B3LYP-D4/C-PCM with no outer waters gives [Pt(OH)(H2O)3]⁺ dissolved in water (square planar, singlet) a length of the Pt–O(H) bond of 1.974 angstrom, a minimum Pt–O(H2O) bond distance of 2.048 angstrom and a maximum Pt–O(water) bond length of 2.109 angstrom.